| formula | symmetry | system | method | remark | result |
|---|---|---|---|---|---|
| clean (111) surface of copper | - | O atom (bonded to C; one of 3 alike) of intact adsorbed Co(CO)3(NO), at a coverage of 1.14/nm² | r2SCAN ΔSCF on r2SCAN+rVV10 geometries | its lab check passed, but had no case like this | O 1s core-level binding energy relative to E<sub>F</sub> (calibrated against one experimental peak) 532.36 eV |
| diamond cubic Si | Fd-3m | S on Si's site next to interstitial F, charge 0, spin 1/2, about Cs symmetry | PBEsol on HSE06 geometries | probably depends on the cell's size; sensitive to the k-mesh | net spin magnetization summed over all F sites 0.02 electrons; net spin magnetization summed over all S sites 0.03 electrons; net spin magnetization summed over all Si sites 0.95 electrons |
| GaMe3 adsorbed on bare Nb(110) | - | coverage 0.81 per nm², reacted: split into GaCH3 (on Nb) and 2 × CH3 (on Nb), 2 Ga-C bonds opened | vdW-DF2 | the same calculation in r2SCAN+rVV10 missed its lab check; other products may be lower | reactive adsorption energy E<sub>ads</sub> vs. gas-phase adsorbate (more negative = stronger binding) -2.17 eV |
| zinc-doped silicon (Fd-3m) with a substitutional dopant concentration of 7.7×10²⁰ cm⁻³ (1.56 at.%) | - | neutral dopants arranged periodically, fixed undoped r2SCAN cell, without spin-orbit interaction | r²SCAN | not checked against measurements | host-core-aligned shift of the valence band maximum (VBM) with doping 0.308 eV; spectral weight P<sub>Km</sub>(k) of the valence band edge state 76 %; Zn character of the VBM 9.8 %; E<sub>C</sub>(doped) − E<sub>C</sub>(undoped) with the host cores aligned 0.088 eV; retained spectral weight at the conduction band minimum (CBM) 98 %; CBM weight on Zn 1.1 % |
| amorphous In-Ga oxide (In:Ga = 1:2) | - | H atom (neighbours Ga at 1.56 Å (which has 3 O), Ga at 2.06 Å (4 O); nearest O at 2.38 and 2.54 Å) at an O vacancy with one H 3.7 Å away (charge 0; as H on metal; the missing O was bonded to 3 Ga; the metals nearest to the vacant site are Ga at 1.8 Å, Ga at 1.9 Å, In at 2.7 Å, Ga at 2.9 Å and Ga at 3.8 Å) | LAK on r2SCAN geometries | not checked against measurements; a learned potential made the glass; this form is never the stable one in HSE06 | Fermi contact term of the ¹H hyperfine interaction 8.8 MHz; smallest-magnitude principal value of the ¹H hyperfine tensor 7.6 MHz; ¹H A-tensor principal value (middle by absolute value) 8.4 MHz; strongest principal hyperfine coupling to the hydrogen-1 nucleus 10.5 MHz |
| α-quartz SiO<sub>2</sub> | - | Al<sub>Si</sub>-Na<sub>i</sub> pair, charge +1, spin 1/2, about C1 symmetry, nucleus: Al with 4 O at 1.68 to 1.81 Å, part of the defect, 1.81 Å from the atom with the most spin | HSE | HSE06, which gave the structure, may spread the hole too far; the isotropic part lacks core polarization | smallest-magnitude principal value of the ²⁷Al hyperfine tensor -27.0 MHz; principal ²⁷Al hyperfine coupling of second-largest magnitude -28.7 MHz; largest-magnitude principal component of A(²⁷Al) -29.4 MHz |
| the reaction Al(acac)(CH3)2* → Al(acac)(CH3)* + CH3* on Al/Ru-terminated RuAl(110) | - | acac: acetylacetonate | harmonic transition-state theory on r2SCAN+rVV10//rev-vdW-DF2 | the same calculation in rev-vdW-DF2 missed its lab check on barriers; the slab's lower magnetic state isn't used | log10 of the rate constant of the forward reaction in s⁻¹ at 200 °C 12.0; log10 of the rate constant of the forward reaction in s⁻¹ at 300 °C 12.1; log10 of the rate constant of the forward reaction in s⁻¹ at 400 °C 12.1; log10 of the reverse rate constant in s⁻¹ at 300 °C, per site at unit coverages 9.3; log10 of the probability of reaction per surface impingement from the gas at 300 °C 0.0 |
| amorphous In-Zn oxide (In:Zn = 2:1) | - | In atom (bonded to 6 O; 2.75 Å from the defect) at interstitial H (charge +1; as a hydroxyl; nearest metals Zn at 2.4 Å, Zn at 2.5 Å, Zn at 2.5 Å, In at 2.8 Å and Zn at 2.9 Å) | r²SCAN | such values missed their lab check, which had only other elements; a learned potential made the glass; the sign means little, as η is near 1 | ¹¹⁵In C_Q -270 MHz; EFG asymmetry parameter η 0.95 |
| hexagonal TaSi<sub>2</sub> | P6<sub>2</sub>22, hexagonal | point defect La<sub>Ta</sub>, chemical potentials bounded by the elemental phases or spontaneous vacancy formation, competing compounds not considered | optB86b-vdW on r2SCAN geometries | not checked against measurements | heat of solution of bulk lanthanum at the Ta-rich limit 3.70 eV; heat of solution of bulk lanthanum at the Si-rich limit 2.34 eV |
| N_O point defect close to the interface of amorphous Al<sub>2</sub>O<sub>3</sub> on amorphous In<sub>3</sub>GaZn<sub>2</sub>O<sub>8</sub> | - | z = 2.4 Å into a-In<sub>3</sub>GaZn<sub>2</sub>O<sub>8</sub> (z = 0 at interface 1), bonding neighbors: 2 Ga, 1 Zn | HSE | one site in one model; a metastable level; the glass itself may hold the carrier; includes a wider rearrangement of the stack; not converged with the cell's size; this method missed its lab check | thermodynamic transition level ε(+4/+3) relative to the valence band maximum of amorphous In<sub>3</sub>GaZn<sub>2</sub>O<sub>8</sub> 1.97 eV; trap depth below the conduction band of amorphous In<sub>3</sub>GaZn<sub>2</sub>O<sub>8</sub>, +4/+3 transition 0.29 eV; thermodynamic transition level ε(+4/+3) relative to the valence band maximum of amorphous Al<sub>2</sub>O<sub>3</sub> 1.82 eV; trap depth below the conduction band of amorphous Al<sub>2</sub>O<sub>3</sub>, +4/+3 transition 3.62 eV; thermodynamic transition level ε(+3/+2) relative to the valence band maximum of amorphous In<sub>3</sub>GaZn<sub>2</sub>O<sub>8</sub> 1.75 eV; trap depth below the conduction band of amorphous In<sub>3</sub>GaZn<sub>2</sub>O<sub>8</sub>, +3/+2 transition 0.52 eV |
| GeO<sub>2</sub>/Ge(001) | - | interstitial H (charge +1; 0.1 Å into the amorphous GeO2 from the interface; nearest its centre are H at 0.0 Å, O at 1.0 Å and O at 1.8 Å) in a stack | PBEsol on HSE06 geometries | atoms' shifts narrowly missed their lab check; one small model of the interface | defect-induced Ge 2p XPS binding energy shift in the initial-state approximation for an atom located 3.8 Å from the center of the defect, ranked 2nd of the 3 types there in descending order of value 0.25 eV; defect-induced chemical shift of the germanium 2p binding energy (initial state, one atom, highest value among 3 environments at 3.8 Å from the defect centre) 0.32 eV; initial-state O 1s binding energy shift due to the defect, for a single atom 3.8 Å from the defect centre 0.35 eV |
| beta-Ga2O3 | C2/m | N on O's site next to a vacancy of Ga, on the Ga site with 4 O neighbours at a mean 1.84 Å and the O site with 3 Ga neighbours at a mean 1.87 Å, net spin 0 μB at charge +2 and 1 μB at charge +1 | HSE | one charge is never the lowest (negative U); the same atoms are lower as another defect; it has rearranged away from the named sites; such barriers missed their lab check, and real ones can be far lower | height of the crossing point above the initial-state minimum in the configuration coordinate diagram, electron capture at q = +2 0.00 eV; Marcus electron-capture barrier, q = +2 0.00 eV |
| bare Pnma-NiSi(010) (shortest cell edge along b) | - | S atom (bonded to 2 O, and to Ni of the surface) of intact adsorbed SO2, at a coverage of 0.89/nm² | PBEsol ΔSCF on r2SCAN+rVV10 geometries | not checked against measurements; the thin slab distorts; the surface is metastable, as it has a lower form | S 2p3/2 BE shift from S with 2 bonded O neighbors in SO<sub>2</sub> vapor (WF of the adsorbate-free surface added) -5.09 eV |
| hexagonal VN | P-6m2, hexagonal | point defect Fe<sub>V</sub>, chemical potentials bounded by the elemental phases or spontaneous vacancy formation, competing compounds not considered | r²SCAN | not checked against measurements | heat of solution of bulk iron at the V-rich limit 2.93 eV; heat of solution of bulk iron at the N-rich limit 0.22 eV |
| amorphous In-Zn oxide (In:Zn = 1:1) | - | O atom (bonded to 2 In and 2 Zn; 3.69 Å from the defect) at an O vacancy with one H 3.6 Å away (charge -1; as H on metal; the missing O was bonded to 1 In and 3 Zn; the metals nearest to the vacant site are In at 2.0 Å, Zn at 2.1 Å, In at 2.4 Å, In at 2.6 Å and Zn at 3.1 Å) | r²SCAN | not checked against measurements; a learned potential made the glass; it may ionize in a larger cell; metals trap two of the electrons, and in HSE06 such forms are almost never as stable as charge +1; without the cell's charged background, about 0.2 eV higher per unit of positive charge; with the core hole its sign may differ | initial-state contribution to the O 1s binding energy shift from the average over O atoms in the defect-free film 0.18 eV; initial-state O 1s core-level shift (CLS) from the same atom's binding energy in the pristine structure -0.15 eV |
| free-standing (001) slab of polar orthorhombic (Pca21) ZrO<sub>2</sub> with 6 cation layers | - | polar c axis, 1 × 2 in-plane cell, 2 OH⁻/H⁺ pairs (OH⁻ added to the positive face, H⁺ to the negative face), La_Zr and F_O co-doping at 1 and 1 per 53 Å² cell, dopants at the positive face in its outermost cation layer | r2SCAN+rVV10 | this method missed its lab check; includes a rearrangement of a face with the dopants in the middle | ΔE<sub>seg</sub> referenced to the film's central layers (negative if exothermic) -1.292 eV per La |
| bulk GaN (P63mc) in which fluorine occupies 2.78% of the nitrogen positions (impurity density 1.2×10²¹ cm⁻³) | - | dopants neutral and periodically arranged, cell fixed at undoped r2SCAN, Wyckoff site symmetry m, no SOC | r²SCAN | not checked against measurements; another form is close in energy, and other methods may prefer it | calculated center of gravity of the in-gap impurity band relative to the valence-band maximum 1.28 eV; calculated onset of the in-gap impurity band (VBM set to zero) 0.89 eV; calculated E<sub>top</sub> − E<sub>VBM</sub> for the impurity band in the gap 1.37 eV; filling fraction of the dopant-induced band in the gap 100 %; F character of the in-gap impurity band 9 %; in-gap IB weight on the NN atoms of F 39 % |
| gaseous Mo(NtBu)2Br | - | name: bromobis(tert-butylimido)molybdenum | binary-encounter-Bethe (BEB) theory on G0W0 levels//ωB97X-D3(BJ) | not checked against measurements | total ionization cross section at an incident electron energy of 8 eV 0.00144 Å²; total ionization cross section at an incident electron energy of 10 eV 0.442 Å²; total ionization cross section at an incident electron energy of 12 eV 2.03 Å²; total ionization cross section at an incident electron energy of 15 eV 6.25 Å²; total ionization cross section at an incident electron energy of 20 eV 14.8 Å²; total ionization cross section at an incident electron energy of 30 eV 26.6 Å² |
| AlH(CH<sub>3</sub>)<sub>2</sub>* → AlH(CH<sub>3</sub>)* + CH<sub>3</sub>* step on a mixed Al/Ir-terminated IrAl(110) slab carrying 2.9 co-adsorbed CH<sub>2</sub>CHCH<sub>2</sub> per nm² | - | surface cell area 1.02 nm² | harmonic transition-state theory on r2SCAN+rVV10//rev-vdW-DF2 | the same calculation in rev-vdW-DF2 missed its lab check on clean surfaces' barriers; a bond is so stretched that an adsorbate may be little more than its pieces; the barrier may be far too high, as the path may not begin at the reactant's lowest pose | log10 of the reverse rate constant in s⁻¹ at 300 °C, per site at unit coverages -2.0 |
| shorted capacitor of polar (Pca21) Hf0.5Zr0.5O2 (001) on Ti-ended TiN(111) and under Pd(111) | - | 8 cation planes thick, ordered alloy, rock-salt TiN and fcc Pd strained to fit the film, abrupt single-domain model, polarization counted from cubic fluorite, at the bottom electrode | PBEsol on r2SCAN+rVV10 geometries | the same calculation in r2SCAN+rVV10 missed its lab check; the top electrode is strained by up to 5.4%; includes any change in the interface's bonding | change in electron barrier height on polarisation reversal (pointing away from the electrode minus towards it) 0.67 eV |
| clean wurtzite ZnO(10-10) | - | surface Zn atom (bonded to 3 O, and to N of the adsorbate; 0.1 Å below the adsorbate-free surface's top heavy atom) beside the adsorbed product of the step SiH(NMe2)3 → SiH(NMe2)2* + NMe2*, at a coverage of 0.75/nm² | r2SCAN+rVV10 | the product may have lower forms | distance from Zn to its nearest bonded O neighbour 1.90 Å; maximum Zn–O bond length 2.23 Å; Zn(surface)-N(adsorbate) bond distance 2.07 Å |
| amorphous Ga-Zn oxide (Ga:Zn = 1:1) | - | O atom (bonded to 2 Ga and 1 Zn; 2.75 Å from the defect) at interstitial H (charge +1; as a hydroxyl; nearest metals Zn at 2.3 Å, Ga at 2.6 Å, Ga at 2.6 Å, Zn at 2.6 Å and Zn at 2.7 Å) | r²SCAN | not checked against measurements; a learned potential made the glass; without the cell's charged background, about 0.2 eV higher per unit of positive charge; with the core hole its sign may differ | initial-state contribution to the O 1s binding energy shift from the average over O atoms in the defect-free film -0.35 eV; initial-state O 1s core-level shift (CLS) from the same atom's binding energy in the pristine structure 0.17 eV |
| wurtzite AlN | - | point defect Na<sub>Al</sub>, charge +1, spin 3/2, about C3v symmetry, nucleus: Na with 4 N at 2.19 to 2.22 Å, part of the defect, 2.19 Å from the atom with the most spin | r2SCAN on HSE06 geometries | the isotropic part lacks core polarization | a<sub>iso</sub>(²³Na) -17.5 MHz; b(²³Na) [A∥ = a + 2b] -2.35 MHz |
| bare amorphous Al2O3 | - | ligand transfer O* + CF4 → O-CF3* + F*, which hands F to a top Al atom (originally bonded to 3 O), 1.11 nm² cell | transition-state theory on HSE06-D3(BJ)//r2SCAN+rVV10 | not checked against measurements; one patch of a glass that a learned potential made | log10 r (r in s⁻¹ per free site) from the gas phase at 1 Torr, 150 °C -17.1; log10 r (r in s⁻¹ per free site) from the gas phase at 1 Torr, 250 °C -13.4; log10 r (r in s⁻¹ per free site) from the gas phase at 1 Torr, 350 °C -10.9; log10 of the unimolecular rate constant in s⁻¹ at 150 °C, adsorbed state to transition state -8.8; log10 of the unimolecular rate constant in s⁻¹ at 250 °C, adsorbed state to transition state -4.8; log10 of the unimolecular rate constant in s⁻¹ at 350 °C, adsorbed state to transition state -2.1 |